Simulation summary

Within PBEsol, Cd2HgSeTe2 (C2) is found to have a mean atomic volume of 28.2 Å³/atom.